Relaxed structures from a DFT study of an In vacancy near the interface of Al2O3 on As-terminated In0.5Ga0.5As(001)

They can include metastable forms and reference structures, such as a clean host or a free molecule. Learned potentials proposed many of the starting structures, and made any amorphous part.

A periodic cell (Al58As56Ga24H4In23O81, charge +1), relaxed in r2SCAN:
246
Lattice="11.849 0 0 0 11.7451 0 -0.5169 -0.4714 31.2563" pbc="T T T"
As 7.928 2.115 0.228
As 4.102 4.73 0.197
As 8.15 7.782 0.233
H 5.168 5.797 0.394
As 0.56 6.481 0.54
As 3.421 9.403 0.542
As 10.594 4.745 0.602
As 9.602 9.752 0.615
Ga 2.717 0.066 0.934
In 5.735 8.794 1.484
Ga 8.505 0.097 1.694
As 11.76 2.857 1.741
In 5.713 3.014 1.712
Ga 2.542 5.738 1.862
Ga 8.959 6.03 1.937
In 11.687 8.686 1.905
As 4.024 1.367 2.874
As 1.447 10.422 2.961
As 10.086 1.566 3.123
As 7.322 4.542 3.121
As 4.1 7.262 3.119
As 7.216 10.271 3.155
As 1.261 4.182 3.329
As 10.097 7.419 3.529
Ga 2.737 8.85 4.493
In 5.583 0.033 4.559
Ga 2.793 2.732 4.608
Ga 8.627 2.993 4.595
In 11.651 11.673 4.571
In 5.633 5.842 4.69
In 11.631 5.788 4.848
Ga 8.593 8.874 4.763
As 7.277 1.45 6.013
As 1.388 1.357 6.107
As 4.082 4.274 6.083
As 7.239 7.326 6.139
As 1.446 7.356 6.074
As 4.081 10.243 6.063
As 10.023 10.315 6.127
As 9.976 4.321 6.19
Ga 2.749 5.814 7.535
Ga 2.736 -0.092 7.597
Ga 8.64 0.014 7.558
In 11.65 2.845 7.594
In 5.706 2.86 7.59
Ga 8.614 5.849 7.609
In 5.659 8.8 7.612
In 11.626 8.764 7.568
As 10.027 1.401 9.046
As 1.383 4.367 9.02
As 4.096 7.247 9.027
As 10.015 7.296 9.046
As 7.305 10.269 9.034
As 4.117 1.375 9.059
As 7.272 4.36 9.065
As 1.378 10.198 9.069
In 11.623 -0.071 10.535
Ga 2.752 2.881 10.492
Ga 8.681 2.888 10.494
In 11.59 5.782 10.516
Ga 2.731 8.68 10.514
Ga 8.658 8.786 10.525
In 5.729 -0.06 10.577
In 5.659 5.807 10.561
As 1.367 1.448 11.956
As 7.343 1.465 11.997
As 4.098 4.293 12.035
As 10.048 4.269 12.01
As 1.338 7.227 11.98
As 7.283 7.288 11.976
As 4.157 10.105 11.95
As 10.051 10.216 12.022
Ga 2.772 -0.105 13.272
Ga 8.634 5.761 13.381
Ga 8.735 0.03 13.462
In 5.769 2.888 13.547
Ga 2.646 5.722 13.462
In -0.214 8.702 13.5
In -0.192 2.846 13.575
In 5.726 8.697 13.571
As 4.124 1.276 14.773
As 1.419 10.296 14.795
As 3.993 7.159 14.905
As 9.954 7.168 14.859
As 7.394 10.315 14.872
As 7.31 4.457 15.04
As 10.114 1.378 15.117
As 1.373 4.288 15.118
Ga 8.766 8.814 16.291
Ga 2.84 8.896 16.259
In 5.611 -0.171 16.371
Ga 2.775 2.561 16.394
Ga 8.69 2.953 16.454
In 11.512 5.808 16.479
In -0.1 -0.196 16.598
In 5.498 5.754 16.551
As 0.743 8.007 17.473
As 6.584 7.985 17.499
H 8.43 0.343 17.724
As 4.571 3.539 17.72
As 2.11 0.618 17.777
As 7.324 1.382 17.769
As 10.627 9.495 17.898
As 4.671 9.616 17.863
As 10.015 4.488 18.248
H 1.071 7.725 18.926
Al 3.034 3.916 19.438
O 9.617 -0.267 19.752
O 1.432 4.629 19.771
O 6.908 5.858 19.813
Al -0.151 3.731 19.888
Al 6.946 7.812 19.889
O 0.006 1.943 20.006
Al 8.661 5.671 19.973
Al 1.59 1.05 20.095
Al 7.479 1.721 20.205
O 6.96 9.586 20.187
O 4.527 0.326 20.341
O 8.799 7.449 20.394
Al 10.422 1.009 20.524
Al 8.348 10.638 20.524
O 9.152 2.291 20.571
O 3.854 5.121 20.566
Al 5.647 10.797 20.621
O 2.773 2.474 20.654
Al 4.504 1.926 20.822
O 6.102 2.754 20.753
Al 5.508 5.704 20.868
O 7.143 0.14 20.959
Al 2.167 5.802 21.043
O 5.488 7.477 21.061
O 1.165 -0.115 21.314
O 2.666 7.497 21.355
O 11.161 3.86 21.619
O 8.759 4.915 21.605
O 0.419 6.35 21.607
Al 9.86 8.211 21.656
O -0.284 8.876 21.806
O 9.14 9.831 21.889
Al 4.179 8.296 21.953
O 4.767 10.009 22.021
Al 9.369 3.293 22.052
O 10.54 0.646 22.305
Al 1.115 7.85 22.308
O 6.259 5.092 22.417
Al 0.669 10.385 22.378
Al 6.19 3.292 22.504
O 2.047 4.772 22.537
O 4.412 2.62 22.554
O 7.819 2.536 22.698
Al 0.236 4.954 22.666
Al 2.723 3.191 22.802
Al 7.953 5.838 22.923
O 9.283 7.131 22.993
O 1.994 9.389 22.974
Al 9.765 10.796 23.232
Al -0.383 1.759 23.346
O 1.226 2.469 23.324
Al 4.8 10.947 23.596
O 10.163 2.926 23.716
O 4.152 7.669 23.656
O 5.901 0.719 23.775
O 11.422 10.582 23.867
O 8.506 -0.018 24.036
Al 7.5 1.433 24.036
O 1.275 7.327 24.016
O 3.53 0.462 24.198
O 7.091 6.947 24.259
O 6.112 3.132 24.361
O 8.352 4.799 24.397
O -0.394 5.182 24.361
O 6.159 9.976 24.372
Al 4.636 1.891 24.482
Al 2.681 8.509 24.468
O 9.068 9.387 24.53
Al 8.802 7.668 24.631
O 3.199 3.206 24.682
Al 5.391 7.119 24.769
O 3.795 9.912 24.849
O 0.118 1.175 24.935
Al 9.994 4.234 24.923
Al 7.74 10.402 24.961
Al 6.682 4.636 25.11
Al 1.545 2.249 25.273
O 5.055 5.432 25.286
Al 0.737 6.265 25.283
Al -0.117 11.298 25.465
O 7.917 1.632 25.825
Al 3.552 4.543 25.833
Al 3.026 11.329 25.76
O 2.271 5.688 25.97
O 9.539 7 26.015
Al 5.365 9.777 25.988
O 1.341 10.518 26.081
O 2.5 8.188 26.22
O 4.933 1.932 26.306
O 5.399 8.02 26.299
O 2.449 1.157 26.404
O 0.89 3.399 26.383
O 9.869 3.431 26.493
O 10.412 0.078 26.573
Al 9.531 1.642 26.647
O 7.165 10.163 26.602
Al 6.559 2.315 26.746
O 6.839 4.088 26.765
O 0.259 7.173 26.751
O 4.486 11.036 26.879
Al 1.063 8.963 27.035
Al 10.352 7.761 27.37
O 3.502 3.785 27.489
Al 2.241 6.784 27.488
O 11.163 9.4 27.454
Al 3.497 1.952 27.607
Al 5.238 7.547 28.02
Al 1.09 3.554 28.079
O 3.921 6.376 28.199
Al 7.785 9.952 28.245
Al 10.728 10.999 28.184
Al 9.717 3.656 28.339
O 8.631 8.393 28.278
O 6.893 1.946 28.401
O 9.359 1.903 28.413
Al 6.807 4.818 28.363
O 6.662 6.567 28.444
O 1.589 5.341 28.616
O 1.812 8.293 28.551
Al 4.785 11.124 28.644
O 4.707 9.067 28.749
O 1.958 2.133 28.82
O 11.353 4.029 28.827
O 8.499 4.861 28.835
O 10.391 6.693 28.833
O 9.054 11.094 28.754
O 4.484 1.244 28.949
Al 3.753 4.774 28.994
O 6.58 11.056 29.025
O 0.179 -0.143 29.072
Al 8.495 6.798 29.127
O 2.973 10.969 29.1
Al 7.992 0.754 29.207
O 5.484 4.04 29.233
Al -0.073 5.696 29.39
Al 3.028 9.207 29.468
Al 1.698 0.46 29.605
Al 5.707 2.277 29.698
H 9.544 9.463 30.449

A periodic cell (Al58As56Ga24H4In23O81, charge +1), relaxed in r2SCAN:
246
Lattice="11.849 0 0 0 11.7451 0 -0.5169 -0.4714 31.2563" pbc="T T T"
As 7.913 2.137 0.232
As 4.25 5.11 0.19
H 5.579 5.85 0.206
As 0.718 0.754 0.264
As 8.204 7.62 0.32
As 0.609 6.44 0.517
As 10.803 4.5 0.623
As 3.579 9.31 0.634
As 9.623 9.642 0.644
Ga 2.961 6.9 1.309
Ga 8.549 0.046 1.614
In 5.577 3.059 1.69
In 5.935 8.694 1.706
Ga 2.457 11.458 1.691
As 0.17 2.664 1.873
Ga 9.107 5.831 1.968
In 11.576 8.491 2.015
As 10.173 1.42 3.006
As 3.859 1.481 3.004
As 7.378 4.385 3.111
As 7.331 10.31 3.218
As 4.28 7.303 3.34
As 1.348 10.045 3.347
As 10.268 7.045 3.7
In 5.57 0.065 4.567
Ga 8.755 2.876 4.576
Ga 2.434 3.06 4.654
In 0.357 5.197 4.662
In 5.748 5.669 4.746
In 11.603 11.637 4.678
Ga 2.843 8.699 4.789
Ga 8.724 8.699 4.756
As 7.339 1.391 6.012
As 1.383 1.346 6.127
As 4.101 4.216 6.141
As 10.121 4.285 6.092
As 1.454 7.154 6.122
As 7.292 7.252 6.153
As 10.037 10.193 6.18
As 4.16 10.253 6.151
Ga 2.77 -0.097 7.632
Ga 8.645 -0.078 7.58
In 5.759 2.79 7.601
In 11.616 2.778 7.633
Ga 2.812 5.759 7.617
Ga 8.718 5.774 7.564
In 11.675 8.645 7.578
In 5.722 8.738 7.643
As 1.407 4.286 9.044
As 7.339 4.313 9.041
As 4.154 1.344 9.093
As 10.023 1.318 9.076
As 4.146 7.214 9.073
As 10.053 7.22 9.069
As 1.41 10.14 9.057
As 7.334 10.203 9.082
In 11.651 -0.14 10.536
Ga 2.772 2.839 10.522
Ga 8.698 2.833 10.508
In 11.631 5.713 10.538
Ga 2.764 8.646 10.537
Ga 8.699 8.722 10.55
In 5.749 -0.113 10.607
In 5.719 5.749 10.56
As 1.38 1.394 11.964
As 7.356 1.426 12.017
As 10.064 4.218 12.026
As 4.128 4.262 12.04
As 1.361 7.19 11.991
As 7.309 7.24 11.994
As 4.172 10.068 11.984
As 10.076 10.171 12.039
Ga 2.782 -0.139 13.293
Ga 8.657 5.722 13.396
Ga 8.755 -0.007 13.474
Ga 2.671 5.69 13.469
In -0.192 8.663 13.512
In -0.175 2.798 13.584
In 5.782 2.858 13.558
In 5.747 8.651 13.588
As 4.127 1.259 14.781
As 1.425 10.266 14.81
As 4.004 7.126 14.923
As 9.965 7.146 14.868
As 7.408 10.283 14.879
As 7.314 4.434 15.048
As 10.122 1.349 15.133
As 1.382 4.26 15.119
Ga 8.778 8.791 16.308
Ga 2.847 8.87 16.266
In 5.615 -0.194 16.36
Ga 2.772 2.539 16.4
Ga 8.691 2.937 16.456
In 11.522 5.789 16.477
In -0.095 -0.224 16.613
In 5.512 5.732 16.574
As 0.753 7.981 17.49
As 6.58 7.982 17.506
H 8.414 0.331 17.728
As 4.549 3.523 17.75
As 2.116 0.601 17.782
As 7.309 1.371 17.755
As 10.638 9.47 17.921
As 4.663 9.61 17.86
As 9.978 4.509 18.233
H 1.085 7.696 18.942
Al 2.996 3.957 19.436
O 9.591 -0.248 19.739
O 1.393 4.666 19.751
O 6.865 5.897 19.819
Al -0.18 3.748 19.852
Al 6.906 7.845 19.903
O -0.017 1.96 19.965
Al 8.622 5.71 19.96
Al 1.562 1.061 20.08
Al 7.448 1.748 20.183
O 6.924 9.616 20.191
O 4.498 0.355 20.325
O 8.763 7.484 20.395
Al 10.388 1.046 20.493
O 9.12 2.331 20.517
Al 8.317 10.668 20.516
O 3.808 5.163 20.563
Al 5.611 10.825 20.624
O 2.73 2.507 20.67
O 6.082 2.799 20.71
Al 4.485 1.968 20.769
O 7.113 0.171 20.947
Al 5.463 5.747 20.872
Al 2.118 5.843 21.042
O 5.444 7.514 21.087
O 1.138 -0.113 21.285
O 2.625 7.52 21.415
O 11.131 3.868 21.581
O 8.729 4.96 21.591
O 0.373 6.397 21.598
Al 9.838 8.243 21.651
O -0.314 8.9 21.843
O 9.114 9.865 21.879
Al 9.325 3.326 22.005
Al 4.136 8.318 22.012
O 4.729 10.036 22.024
O 10.488 0.727 22.275
O 6.228 5.131 22.406
Al 1.071 7.858 22.387
Al 0.648 10.407 22.367
O 4.402 2.653 22.511
Al 6.167 3.332 22.464
O 1.967 4.758 22.501
O 7.784 2.556 22.643
Al 0.168 4.991 22.618
Al 2.69 3.187 22.724
Al 7.916 5.898 22.907
O 9.277 7.163 22.985
O 1.927 9.403 23.039
Al 9.731 10.845 23.21
Al 11.398 1.832 23.335
O 1.228 2.402 23.316
Al 4.787 10.975 23.586
O 5.883 0.747 23.747
O 10.092 2.993 23.665
O 4.094 7.718 23.723
O 11.405 10.725 23.823
O 8.467 0.008 24.009
Al 7.475 1.467 23.996
O 3.525 0.508 24.133
O 1.22 7.303 24.09
O 7.079 7.049 24.23
O 6.104 3.156 24.321
O 11.433 5.166 24.311
Al 4.623 1.942 24.427
O 8.31 4.854 24.372
O 6.126 10.012 24.39
O 9.049 9.429 24.544
O 3.203 3.287 24.621
Al 8.797 7.708 24.621
Al 2.575 8.563 24.56
Al 5.387 7.182 24.787
Al 9.948 4.287 24.886
O 3.757 9.964 24.867
O -0.067 1.396 25.027
Al 7.713 10.443 24.977
Al 6.678 4.637 25.101
Al 1.509 2.382 25.216
O 5.108 5.477 25.283
Al 0.804 6.078 25.307
Al -0.146 -0.299 25.401
Al 3.005 -0.306 25.683
O 7.916 1.661 25.783
Al 3.593 4.602 25.802
O 2.459 5.88 25.927
O 9.546 6.956 25.969
Al 5.309 9.85 26.005
O 1.335 10.734 25.97
O 2.438 1.292 26.3
O 4.933 1.963 26.262
O 0.956 3.661 26.261
O 5.342 8.089 26.322
O 2.226 8.421 26.325
O 9.864 3.452 26.44
O 10.317 0.009 26.502
Al 9.546 1.652 26.576
O 7.101 10.269 26.62
Al 6.565 2.32 26.722
O 6.851 4.083 26.746
O 0.286 6.69 26.901
O 4.379 11.087 26.917
Al 10.58 7.527 27.236
O 11.135 9.227 27.285
Al 1.122 9.52 27.343
Al 3.5 2.021 27.533
O 3.485 3.841 27.455
Al 2.145 6.949 27.458
Al 1.103 3.643 27.995
Al 5.227 7.596 28.043
Al 10.619 10.801 28.012
O 3.844 6.515 28.205
Al 9.705 3.688 28.274
Al 7.67 10.013 28.289
O 9.4 1.914 28.356
O 6.911 1.958 28.378
Al 6.78 4.808 28.35
O 6.597 6.542 28.446
O 8.361 8.453 28.421
O 0.458 11.09 28.446
O 1.842 2.111 28.657
O 11.347 4.098 28.714
O 1.676 5.301 28.693
O 1.756 8.407 28.669
O 9.045 11.095 28.749
Al 4.74 11.199 28.677
O 8.482 4.866 28.812
O 10.332 6.743 28.834
O 4.696 9.123 28.798
O 4.438 1.313 28.905
Al 3.645 4.896 28.959
Al 8.434 6.839 29.113
O 6.525 11.147 29.064
Al 8.037 0.81 29.205
O 5.439 4.03 29.173
Al -0.073 5.739 29.326
O 2.973 11.009 29.296
Al 1.535 0.449 29.388
Al 5.699 2.305 29.645
Al 3.054 9.219 29.563
H 9.651 9.267 30.499

A periodic cell (Al58As56Ga24H4In23O81, net moment 1 μB), relaxed in r2SCAN:
246
Lattice="11.849 0 0 0 11.7451 0 -0.5169 -0.4714 31.2563" pbc="T T T"
As 7.965 2.18 0.209
As 4.096 4.681 0.16
As 8.112 7.636 0.218
As 0.959 0.807 0.395
H 5.194 5.711 0.381
As 0.437 6.29 0.578
As 3.509 9.383 0.648
As 9.631 9.649 0.596
As 11.746 2.755 1.525
Ga 8.687 0.063 1.599
In 5.732 2.911 1.592
In 5.813 8.719 1.613
Ga 2.506 5.715 1.745
In 11.804 8.569 1.701
Ga 2.722 11.458 1.698
Ga 8.74 6.12 2.031
As 4.182 1.285 3.023
As 10.281 1.413 3.097
As 7.384 4.343 3.116
As 4.159 7.105 3.125
As 1.364 3.983 3.175
As 7.39 10.19 3.159
As 1.417 10.054 3.286
As 10.224 7.321 3.476
Ga 2.821 2.636 4.635
Ga 8.803 2.837 4.577
Ga 2.842 8.579 4.648
In 5.74 11.599 4.614
In 11.706 5.565 4.711
In 5.7 5.688 4.687
In 11.675 11.557 4.681
Ga 8.674 8.718 4.763
As 7.395 1.332 6.033
As 4.142 4.146 6.115
As 1.469 7.104 6.107
As 7.296 7.192 6.148
As 4.163 10.113 6.11
As 1.458 1.242 6.155
As 10.056 4.222 6.195
As 10.067 10.154 6.189
Ga 8.701 -0.115 7.597
In 5.789 2.733 7.588
In 11.706 2.739 7.607
Ga 2.803 5.654 7.584
Ga 8.679 5.74 7.615
In 11.697 8.6 7.576
In 5.737 8.673 7.636
Ga 2.815 11.538 7.627
As 4.141 7.14 9.047
As 4.186 1.274 9.086
As 10.083 1.3 9.07
As 1.431 4.236 9.072
As 7.33 4.254 9.077
As 10.062 7.186 9.078
As 1.433 10.074 9.075
As 7.355 10.156 9.075
Ga 2.808 2.771 10.522
Ga 8.729 2.79 10.51
In 11.637 5.676 10.538
Ga 2.783 8.578 10.532
In -0.169 11.565 10.534
In 5.71 5.703 10.566
Ga 8.713 8.689 10.551
In 5.78 11.582 10.604
As 1.404 1.349 11.974
As 7.382 1.383 12.02
As 10.08 4.182 12.037
As 1.375 7.139 12.001
As 7.315 7.201 11.991
As 4.191 10.02 11.98
As 10.092 10.142 12.042
As 4.136 4.213 12.056
Ga 2.805 -0.184 13.296
Ga 8.664 5.689 13.394
Ga 8.778 -0.038 13.478
Ga 2.682 5.643 13.48
In -0.175 8.63 13.505
In -0.157 2.759 13.587
In 5.806 2.818 13.557
In 5.763 8.615 13.587
As 4.144 1.226 14.787
As 1.434 10.233 14.814
As 4.014 7.093 14.928
As 9.974 7.12 14.863
As 7.423 10.254 14.881
As 10.135 1.323 15.146
As 1.391 4.222 15.133
As 7.324 4.405 15.054
Ga 2.859 8.841 16.263
Ga 8.79 8.763 16.308
In 5.635 -0.222 16.363
Ga 2.785 2.501 16.41
Ga 8.703 2.917 16.463
In 11.529 5.767 16.474
In -0.083 -0.251 16.617
In 5.526 5.708 16.579
As 0.761 7.956 17.494
As 6.588 7.967 17.51
H 8.423 0.321 17.753
As 2.12 0.57 17.797
As 7.315 1.359 17.769
As 4.552 3.508 17.763
As 10.646 9.444 17.923
As 4.665 9.591 17.859
As 9.976 4.517 18.244
H 1.084 7.66 18.946
Al 2.999 3.975 19.439
O 9.614 -0.234 19.748
O 1.398 4.689 19.749
O 6.871 5.917 19.829
Al -0.176 3.771 19.858
Al 6.913 7.868 19.907
O -0.01 1.983 19.968
Al 8.628 5.731 19.969
Al 1.566 1.081 20.084
Al 7.456 1.765 20.196
O 6.935 9.642 20.188
O 4.525 0.381 20.325
O 8.768 7.506 20.404
Al 10.4 1.066 20.505
O 9.127 2.348 20.528
Al 8.334 10.688 20.521
O 2.733 2.521 20.648
O 3.813 5.192 20.554
Al 5.632 10.853 20.642
O 6.092 2.819 20.715
Al 4.488 1.996 20.762
Al 5.467 5.774 20.878
O 7.134 0.19 20.966
Al 2.124 5.872 21.035
O 5.45 7.542 21.09
O 1.139 -0.084 21.298
O 2.632 7.55 21.408
O 11.136 3.898 21.584
O 8.734 4.984 21.601
O 0.38 6.425 21.594
Al 9.845 8.266 21.66
O -0.309 8.926 21.847
O 9.122 9.887 21.889
Al 9.329 3.349 22.013
Al 4.141 8.348 22.014
O 4.734 10.065 22.028
O 10.497 0.75 22.287
O 6.232 5.158 22.408
Al 1.081 7.887 22.385
Al 0.647 10.435 22.38
O 4.399 2.69 22.503
Al 6.169 3.357 22.467
O 1.978 4.793 22.495
Al 0.178 5.02 22.62
O 7.788 2.582 22.652
Al 2.698 3.228 22.759
Al 7.92 5.927 22.916
O 9.287 7.188 22.995
O 1.932 9.432 23.04
Al 9.729 10.861 23.232
Al 11.404 1.859 23.344
O 1.224 2.453 23.325
Al 4.781 11.006 23.593
O 5.878 0.778 23.745
O 10.098 3.021 23.669
O 4.099 7.75 23.721
O 11.406 10.744 23.838
O 8.464 0.04 24.018
Al 7.467 1.498 24.01
O 3.521 0.544 24.133
O 1.234 7.327 24.081
O 7.085 7.085 24.227
O 6.103 3.184 24.317
O 11.441 5.197 24.31
Al 4.624 1.972 24.439
O 8.314 4.883 24.38
O 6.122 10.043 24.39
O 9.047 9.461 24.541
O 3.204 3.328 24.624
Al 8.802 7.738 24.631
Al 2.578 8.593 24.569
Al 5.39 7.212 24.786
Al 9.957 4.317 24.888
O 3.752 9.999 24.867
O -0.054 1.416 25.027
Al 7.707 10.471 24.98
Al 6.68 4.658 25.107
Al 1.499 2.421 25.235
O 5.114 5.507 25.274
Al 0.815 6.115 25.309
Al -0.145 -0.274 25.419
Al 3.008 -0.265 25.692
O 7.893 1.684 25.801
Al 3.602 4.641 25.811
O 2.467 5.916 25.934
O 9.552 6.997 25.98
Al 5.306 9.877 26.012
O 1.34 10.779 25.993
O 2.441 1.334 26.301
O 4.928 2.001 26.263
O 0.935 3.696 26.278
O 5.321 8.116 26.316
O 2.225 8.459 26.328
O 9.863 3.472 26.434
O 10.309 0.041 26.503
Al 9.522 1.672 26.592
O 7.1 10.279 26.618
O 6.846 4.113 26.749
Al 6.549 2.353 26.753
O 0.296 6.741 26.88
O 4.399 11.142 26.898
Al 10.6 7.56 27.248
O 11.144 9.269 27.296
O 3.493 3.878 27.447
Al 1.134 9.568 27.37
Al 3.485 2.067 27.549
Al 2.132 6.992 27.481
Al 1.058 3.683 28.019
Al 5.211 7.629 28.045
Al 10.607 10.837 28.026
O 3.83 6.544 28.242
Al 9.689 3.72 28.258
Al 6.771 4.855 28.35
Al 7.668 10.041 28.29
O 6.877 2.041 28.416
O 9.366 1.951 28.356
O 6.61 6.59 28.382
O 8.376 8.488 28.417
O 0.43 11.152 28.475
O 1.824 2.157 28.649
O 1.655 5.325 28.698
O 1.777 8.464 28.677
O 9.026 11.14 28.74
Al 4.736 11.263 28.664
O 11.311 4.112 28.776
O 8.478 4.898 28.801
O 10.341 6.762 28.832
O 4.702 9.172 28.778
O 4.439 1.375 28.914
Al 3.616 4.909 28.967
O 6.524 11.201 29.034
Al 8.45 6.858 29.074
Al 7.973 0.834 29.211
O 5.411 4.138 29.187
O 2.959 11.068 29.217
Al 1.536 0.501 29.4
Al -0.084 5.755 29.438
Al 3.07 9.294 29.593
Al 5.663 2.41 29.703
H 9.575 9.317 30.42

A periodic cell (Al58As56Ga24H4In23O81, charge +1, net moment 2 μB), relaxed in r2SCAN:
246
Lattice="11.849 0 0 0 11.7451 0 -0.5169 -0.4714 31.2563" pbc="T T T"
As 7.92 2.079 0.216
As 4.152 4.751 0.209
As 1.107 1.054 0.309
H 5.267 5.777 0.35
As 8.35 7.569 0.33
As 0.674 6.545 0.482
As 9.625 9.698 0.642
As 4.067 9.857 0.637
As 11.323 4.459 1.236
In 5.77 3.021 1.661
In 6.113 8.607 1.652
Ga 2.698 11.636 1.7
Ga 8.607 0.118 1.837
Ga 2.651 5.859 1.827
In 11.683 8.633 1.914
Ga 9.269 5.82 2.05
As 10.23 1.655 2.906
As 4.11 1.461 3.039
As 1.172 4.396 3.142
As 7.421 4.456 3.131
As 4.167 7.345 3.104
As 1.398 10.217 3.255
As 7.305 10.283 3.262
As 10.147 7.42 3.624
In 11.502 0.032 4.533
Ga 8.739 2.809 4.527
Ga 2.633 2.794 4.564
In 5.723 5.819 4.635
In 5.64 0.021 4.662
Ga 2.809 8.777 4.673
Ga 8.638 8.881 4.846
In 11.707 5.818 4.928
As 4.039 4.319 6.003
As 1.344 1.35 6.086
As 7.319 1.453 6.076
As 9.992 4.286 6.146
As 4.125 10.246 6.149
As 1.493 7.342 6.212
As 7.257 7.307 6.16
As 10.068 10.319 6.192
In 5.679 2.886 7.546
Ga 2.734 -0.061 7.609
Ga 8.657 0.001 7.607
In 11.642 2.854 7.597
Ga 2.793 5.79 7.6
Ga 8.643 5.806 7.594
In 11.651 8.787 7.638
In 5.701 8.776 7.665
As 1.397 4.343 9.044
As 4.122 1.403 9.059
As 10.041 1.408 9.076
As 7.264 4.356 9.055
As 4.123 7.244 9.077
As 10.022 7.277 9.052
As 1.402 10.23 9.111
As 7.329 10.258 9.08
Ga 2.758 2.88 10.52
Ga 8.673 2.888 10.499
In 11.603 5.776 10.525
Ga 2.748 8.69 10.541
In 11.629 -0.055 10.568
In 5.732 -0.049 10.579
In 5.687 5.799 10.59
Ga 8.68 8.769 10.55
As 1.375 1.455 11.987
As 7.344 1.467 12.011
As 10.045 4.272 12.017
As 1.343 7.231 11.991
As 7.299 7.286 12.003
As 4.169 10.119 11.97
As 10.062 10.214 12.042
As 4.106 4.296 12.054
Ga 2.775 -0.101 13.294
Ga 8.644 5.763 13.402
Ga 8.738 0.029 13.473
Ga 2.651 5.729 13.474
In -0.206 8.702 13.517
In -0.197 2.854 13.587
In 5.773 2.891 13.56
In 5.736 8.701 13.585
As 4.123 1.286 14.785
As 1.424 10.295 14.812
As 3.996 7.166 14.919
As 9.958 7.177 14.879
As 7.399 10.315 14.888
As 10.114 1.382 15.127
As 1.369 4.298 15.126
As 7.308 4.462 15.051
Ga 8.771 8.821 16.315
Ga 2.839 8.896 16.277
In 5.605 -0.169 16.37
Ga 2.767 2.572 16.397
Ga 8.685 2.959 16.457
In 11.512 5.816 16.493
In -0.1 -0.192 16.607
In 5.499 5.758 16.566
As 0.748 8.008 17.497
As 6.579 7.993 17.515
H 8.413 0.345 17.716
As 4.55 3.546 17.741
As 2.114 0.627 17.776
As 7.309 1.387 17.754
As 10.636 9.502 17.924
As 4.672 9.627 17.876
As 9.988 4.499 18.24
H 1.08 7.729 18.95
Al 2.999 3.929 19.444
O 9.574 -0.268 19.745
O 1.395 4.636 19.765
O 6.867 5.869 19.821
Al -0.178 3.717 19.861
Al 6.906 7.813 19.91
O -0.017 1.929 19.978
Al 8.624 5.681 19.967
Al 1.568 1.034 20.087
Al 7.445 1.72 20.183
O 6.923 9.578 20.21
O 4.476 0.321 20.338
O 8.766 7.453 20.4
Al 10.384 1.018 20.497
O 9.118 2.304 20.521
Al 8.307 10.64 20.526
O 3.809 5.128 20.58
Al 5.592 10.783 20.605
O 2.735 2.481 20.684
O 6.074 2.766 20.719
Al 4.483 1.928 20.795
O 7.094 0.142 20.934
Al 5.466 5.711 20.878
Al 2.119 5.807 21.057
O 5.441 7.477 21.093
O 1.151 -0.15 21.287
O 2.62 7.485 21.428
O 11.131 3.837 21.59
O 8.727 4.924 21.597
O 0.374 6.361 21.62
Al 9.844 8.212 21.654
O -0.307 8.866 21.855
O 9.123 9.836 21.88
Al 9.327 3.292 22.011
Al 4.134 8.278 22.019
O 4.72 9.995 22.019
O 10.493 0.694 22.278
O 6.231 5.096 22.413
Al 1.071 7.819 22.413
Al 0.665 10.37 22.371
O 4.405 2.613 22.53
Al 6.172 3.297 22.473
O 1.969 4.722 22.517
O 7.787 2.518 22.648
Al 0.17 4.952 22.632
Al 2.692 3.152 22.738
Al 7.92 5.864 22.914
O 9.294 7.121 22.984
O 1.929 9.359 23.061
Al 9.749 10.816 23.208
Al 11.401 1.793 23.346
O 1.23 2.364 23.329
Al 4.794 10.929 23.58
O 10.094 2.957 23.673
O 4.096 7.669 23.728
O 5.891 0.7 23.752
O 11.424 10.701 23.824
O 8.476 -0.028 24.006
Al 7.478 1.428 24.002
O 3.534 0.457 24.129
O 1.224 7.263 24.122
O 7.096 7.022 24.222
O 6.115 3.11 24.329
O 11.445 5.121 24.329
Al 4.629 1.894 24.43
O 8.314 4.817 24.383
O 6.137 9.957 24.371
O 9.073 9.391 24.536
O 3.205 3.25 24.631
Al 8.818 7.671 24.617
Al 2.58 8.517 24.586
Al 5.402 7.134 24.774
Al 9.954 4.251 24.892
O 3.767 9.909 24.87
O -0.067 1.361 25.044
Al 7.723 10.395 24.955
Al 6.689 4.584 25.117
Al 1.511 2.348 25.229
O 5.125 5.433 25.282
Al 0.817 6.024 25.334
Al -0.124 -0.341 25.409
Al 3.024 -0.353 25.683
O 7.919 1.616 25.792
Al 3.613 4.561 25.808
O 2.478 5.839 25.95
O 9.573 6.911 25.958
Al 5.331 9.79 25.991
O 1.352 10.69 25.991
O 2.452 1.247 26.288
O 4.942 1.92 26.261
O 0.956 3.624 26.283
O 5.354 8.027 26.315
O 9.873 3.408 26.443
O 2.241 8.379 26.366
O 10.325 -0.045 26.498
Al 9.554 1.599 26.573
O 7.123 10.203 26.597
Al 6.568 2.275 26.736
O 6.856 4.04 26.765
O 0.302 6.629 26.939
O 4.435 11.057 26.88
Al 10.591 7.483 27.237
O 11.158 9.173 27.295
Al 1.145 9.488 27.389
Al 3.507 1.982 27.528
O 3.523 3.798 27.452
Al 2.165 6.901 27.485
Al 1.083 3.581 28.019
Al 5.247 7.527 28.035
Al 10.62 10.748 28.004
O 9.391 1.863 28.349
Al 9.7 3.634 28.265
O 3.857 6.454 28.251
Al 7.687 9.962 28.266
O 6.9 1.947 28.4
Al 6.789 4.746 28.381
O 8.382 8.404 28.399
O 6.624 6.487 28.452
O 0.446 11.036 28.466
O 1.856 2.062 28.625
Al 4.765 11.168 28.637
O 1.684 5.226 28.709
O 1.783 8.345 28.723
O 9.051 11.051 28.742
O 11.329 4.04 28.771
O 8.491 4.799 28.849
O 10.329 6.689 28.826
O 4.733 9.056 28.778
O 4.441 1.268 28.904
Al 3.643 4.817 28.973
O 6.546 11.114 29.021
Al 8.446 6.797 29.105
O 2.981 10.931 29.137
Al 8.007 0.754 29.197
O 5.429 4.014 29.22
Al -0.065 5.704 29.31
Al 1.589 0.38 29.355
Al 3.103 9.182 29.558
Al 5.683 2.27 29.685
H 9.58 9.349 30.472
